Computed values

Th₃Tl₅ intermetallic [Cmcm, #63] by r2SCAN → unscreened plasma energy of free electrons 2.60 eV, least unscreened plasma energy over polarisations 2.48 eV, lowest plasmon 11.46 eV, plasmonic quality −ε1/ε2 at 633 nm 0.09, sunlight absorbed by an opaque piece 39 %, daylight through a 10 nm film 19 %
Zr₅SnGe₂ (zirconium tin germanide) [I4/mcm, #140] by r2SCAN → unscreened plasma energy of free electrons 2.34 eV, least unscreened plasma energy over polarisations 1.93 eV, lowest plasmon 16.90 eV, sunlight absorbed by an opaque piece 49 %, daylight through a 10 nm film 29 %, width of hyperbolic range 0.00 eV